First-principles data

Compound	Symmetry	System	Theory	Remark	Result
rhombohedral Pt2Se3	R-3m, rhombohedral	-	the Boltzmann equation for a metal (on r2SCAN's electron-phonon coupling, with PBEsol's spin-orbit correction)	relaxed again to a c axis 7% longer than its try's	electron mean free path λ at 300 K (r2SCAN, with any SOC correction) 6.3 nm; ρ_ph(300 K) from r2SCAN with any SOC correction 60.72 uOhm cm
hexagonal CdLi2Si	P6_3/mmc, hexagonal	(0001) face	r2SCAN+rVV10	-	surface energy σ 0.5 J/m^2
orthorhombic B2MnW	Amm2, orthorhombic	-	r2SCAN, with independent particles	-	extinction coefficient κ of the film at a wavelength of 365 nm 2.28; thin-film refractive index (n) at λ = 365 nm 2.56
monoclinic Cs2SnTe4Zn	Cc, monoclinic	-	r2SCAN+rVV10	-	total magnetic moment per atom 0.0 μB per atom
tetragonal AuCuI4Zn	I-4, tetragonal	-	r2SCAN+rVV10	-	atomic volume 32 Å³/atom
tetragonal AlIn2Sb3	I-4m2, tetragonal	(100) face	r2SCAN+rVV10	-	surface energy σ 0.6 J/m^2
orthorhombic Hf12Li3MgN16	Amm2, orthorhombic	-	r2SCAN, from the optical spectrum	-	conduction-electron plasma energy 4.75 eV
orthorhombic Gd2H3O3Y	Imm2, orthorhombic	-	HSE06	-	calculated minimum vertical gap between the valence and conduction bands 4.76 eV; calculated SOC-corrected band gap 4.70 eV
YGaSe3	R3m	-	DD-r2SCANH with spin-orbit coupling	-	bandgap difference (lowest direct − fundamental, DD-r2SCANH) 0.00 eV
trigonal Hf3Se5Te	P31m, trigonal	-	r2SCAN+D4	-	incompressibility 28 GPa
tetragonal Au3CuGa4Te8	P-4, tetragonal	-	r2SCAN+rVV10	-	total magnetic moment per atom 0.0 μB per atom
ScHf2TiN4	Cmmm	spin-orbit: if heavy	the Boltzmann equation for a metal (r2SCAN, scaled by Ziman's formula, with PBEsol's spin-orbit correction)	-	phonon-limited resistivity at 77 K from the Ziman formula (r2SCAN, including any spin-orbit correction) 1.68 uOhm cm